HSE06 gives a (001)-oriented film of GdP (roughly 8 Å in thickness, outermost Gd sites occupied by Y) a largest local magnetic moment (spin contribution) of 6.882 μB.
HSE06 predicts that a (100)-oriented surface of tetragonal RbMnSe<sub>2</sub> (I-4m2, no. 119) (thickness t = 7.9 Å) has a workfunction of 4.69 eV.
optB88-vdW predicts that tetragonal BaScAs (P4/nmm, no. 129) (remark: doubtful: it includes the strain energy of another functional's geometry) has a formation energy per atom of -0.99 eV/atom.
HSE06+D3(BJ) predicts that a 2D form of monoclinic TiSn<sub>2</sub>TaS<sub>8</sub> (P2/m, no. 10) (number of layers: 1) (remark: doubtful) has a workfunction of 5.70 eV.
r2SCAN gives antimony on the germanium site in hexagonal TiIrGe (P-62c, no. 190) (1 of 12 replaced) a length of lattice vector a of 6.880 Å, a unit-cell edge length c of 6.878 Å, a mean distance between the dopant and its 4 nearest neighbours of 2.630 Å and a per-atom volume change ΔV/V<sub>0</sub> of 1.246 %.
LDA gives the (010) surface of CaZnAs (C2/m) (6.3 Å film) (remark: doubtful: it includes the strain energy of another functional's geometry) a specific surface energy of 0.82 J/m2.
HSE12s gives a (10-10)-oriented surface of hexagonal Hf<sub>6</sub>GaBi<sub>2</sub> (P-62m, no. 189) (thickness t = 13.1 Å) a theoretical band-gap energy of 0.00 eV.
MS1 predicts that a neutral missing zinc atom in hexagonal MgZnO<sub>2</sub> (P6<sub>3</sub>mc, no. 186) (supercell of 32 atoms) has a net magnetic moment of the simulation cell (spin only) of 2 μB and a largest local magnetic moment (spin contribution) of 0.467 μB.